We ran r²SCAN on ScPdZn₂ in Cmcm and found that its nearest neighbours (Zn–Zn) is 2.53 Å, its nearest neighbours (Pd–Zn) is 2.55 Å and its nearest neighbours (Sc–Pd) is 2.67 Å.
We ran r²SCAN on Sr₂ZnSbO₆ in I4/m and found that its nearest neighbours (Sb–O) is 1.97 Å, its nearest neighbours (Zn–O) is 2.04 Å and its nearest neighbours (Sr–O) is 2.63 Å.
We ran r2SCAN+rVV10 on ordered K₀.₅Na₀.₅PbCl₃ in R3 and found that its nearest neighbours (Na–Cl) is 2.79 Å, its nearest neighbours (Pb–Cl) is 2.87 Å and its nearest neighbours (K–Cl) is 3.01 Å.
When Sr₃Au₂Ga₄ in C2/m is calculated with r²SCAN, the nearest neighbours (Ga–Ga) is 2.55 Å, the nearest neighbours (Au–Ga) is 2.59 Å and the nearest neighbours (Sr–Au) is 3.33 Å.
We ran r²SCAN on PtSiSb in Pbca and found that its nearest neighbours (Pt–Si) is 2.41 Å and its nearest neighbours (Si–Sb) is 2.61 Å.
When AuScSnSeS₂ in Cmcm is calculated with r²SCAN, the nearest neighbours (Au–S) is 2.35 Å, the nearest neighbours (Sc–S) is 2.62 Å, the nearest neighbours (Sc–Se) is 2.66 Å and the nearest neighbours (Sn–Se) is 2.77 Å.
We ran r²SCAN on TaW4Mo3 in Pmmm and found that its nearest neighbours (W–Mo) is 2.71 Å and its nearest neighbours (Ta–W) is 2.75 Å.
We ran r²SCAN on Hf₂TiPt in P4/mmm and found that its nearest neighbours (Hf–Pt) is 2.88 Å and its nearest neighbours (Hf–Ti) is 2.93 Å.
We ran r²SCAN on Mn₂Co₂RhIrAl₂ in P-4m2 and found that its nearest neighbours (Co–Al) is 2.53 Å, its nearest neighbours (Rh–Al) is 2.53 Å, its nearest neighbours (Mn–Co) is 2.54 Å and its nearest neighbours (Mn–Ir) is 2.54 Å.
When Rb₂Np₃RuO₁₂ in R-3m is calculated with r²SCAN, the nearest neighbours (Ru–O) is 1.96 Å, the nearest neighbours (Np–O) is 1.99 Å and the nearest neighbours (Rb–O) is 3.33 Å.
When ordered SbSeBr₀.₅Cl₀.₅ in P3m1 is calculated with r2SCAN+rVV10, the nearest neighbours (Sb–Se) is 2.77 Å, the nearest neighbours (Sb–Cl) is 2.88 Å and the nearest neighbours (Sb–Br) is 3.01 Å.
When VNi4Al5 in P4/mmm is calculated with r²SCAN, the nearest neighbours (Ni–Al) is 2.47 Å and the nearest neighbours (V–Al) is 2.76 Å.
When NiTi₄S₈ in R-3m is calculated with r²SCAN, the nearest neighbours (Ti–S) is 2.42 Å and the nearest neighbours (Ni–S) is 2.47 Å.
We ran r²SCAN on Sc2HfPt2 in P4/mbm and found that its nearest neighbours (Sc–Pt) is 2.76 Å and its nearest neighbours (Hf–Pt) is 2.79 Å.
We ran r²SCAN on Ge₂O₃F₂ in P-1 and found that its nearest neighbours (Ge–O) is 1.73 Å and its nearest neighbours (Ge–F) is 1.83 Å.
When La₄RuPt in C2/c is calculated with r²SCAN, the nearest neighbours (La–Ru) is 2.61 Å and the nearest neighbours (La–Pt) is 2.92 Å.
We ran r²SCAN on ordered Ba₀.₅Sr₀.₅Zn₂ in Immm and found that its nearest neighbours (Zn–Zn) is 2.60 Å, its nearest neighbours (Ba–Zn) is 3.41 Å and its nearest neighbours (Sr–Zn) is 3.42 Å.
When CsRb4Zn3F12 in Im-3m is calculated with r²SCAN, the nearest neighbours (Zn–F) is 1.81 Å, the nearest neighbours (Cs–F) is 2.58 Å and the nearest neighbours (Rb–F) is 3.10 Å.
We ran r2SCAN+U on Cu2FeCrO4 in P-3m1 and found that its nearest neighbours (Cu–O) is 1.83 Å, its nearest neighbours (Cr–O) is 2.00 Å and its nearest neighbours (Fe–O) is 2.03 Å.
We ran r2SCAN+U on LiPuCl₅ in C2/c and found that its nearest neighbours (Li–Cl) is 2.36 Å and its nearest neighbours (Pu–Cl) is 2.57 Å.
We ran r²SCAN on Ca₂Hg in Pnma and found that its nearest neighbours (Ca–Hg) is 3.16 Å.
We ran r²SCAN on SrFe3Si2 in P63/mmc and found that its nearest neighbours (Fe–Si) is 2.33 Å, its nearest neighbours (Fe–Fe) is 2.50 Å and its nearest neighbours (Sr–Si) is 3.24 Å.
We ran r²SCAN on Cs₄Zn₂PbGe in Amm2 and found that its nearest neighbours (Zn–Ge) is 2.39 Å, its nearest neighbours (Zn–Pb) is 2.66 Å, its nearest neighbours (Cs–Zn) is 3.76 Å and its nearest neighbours (Cs–Ge) is 3.90 Å.
We ran r²SCAN on Ti₂RhIr in Fm-3m and found that its nearest neighbours (Ti–Ir) is 2.68 Å and its nearest neighbours (Ti–Rh) is 2.68 Å.
We ran r²SCAN on TiFeRuGa in I-4m2 and found that its nearest neighbours (Fe–Ga) is 2.59 Å, its nearest neighbours (Ti–Fe) is 2.59 Å and its nearest neighbours (Ti–Ru) is 2.59 Å.
When TlVF₂ in R-3m is calculated with r2SCAN+U+rVV10, the nearest neighbours (V–F) is 2.10 Å and the nearest neighbours (Tl–F) is 3.11 Å.
We ran r2SCAN+U on Tl₂InUI₆ in R3 and found that its nearest neighbours (U–I) is 3.15 Å, its nearest neighbours (In–I) is 3.42 Å and its nearest neighbours (Tl–I) is 3.51 Å.
When Sm₅Si₃C in P6₃/mcm is calculated with r²SCAN, the nearest neighbours (Sm–C) is 2.54 Å and the nearest neighbours (Sm–Si) is 3.09 Å.
We ran r²SCAN on Na₂OsF₆ in P-31m and found that its nearest neighbours (Os–F) is 1.95 Å and its nearest neighbours (Na–F) is 2.28 Å.
We ran r2SCAN+rVV10 on Cs₂TlBaBr₅ in Cmc2₁ and found that its nearest neighbours (Tl–Br) is 3.09 Å, its nearest neighbours (Ba–Br) is 3.12 Å and its nearest neighbours (Cs–Br) is 3.53 Å.
We ran r2SCAN+rVV10 on RuBr₂F₆ in P-1 and found that its nearest neighbours (Ru–F) is 1.84 Å and its nearest neighbours (Br–Br) is 2.23 Å.
When BiCoPdO₆ in P-31c is calculated with r2SCAN+U, the nearest neighbours (Co–O) is 1.89 Å, the nearest neighbours (Pd–O) is 1.97 Å and the nearest neighbours (Bi–O) is 2.17 Å.